{"formula": "bare cubic TaN(100), distorted", "case": "reaction MoO2Br2 → MoO2Br* + Br*, 1.54 nm² cell", "xc": "r2SCAN+rVV10", "remark": "a structure isn't fully relaxed; other bonds change too; the ideal slab's distortion is peculiar to this cell", "dTS(Mo–Br) of the bond cleaved in the reaction [Å]": 3.50, "minimum possible magnitude of the transition state's imaginary frequency [cm-1]": 38, "ΔZPE‡ relative to the separated reactants [eV]": 0.03}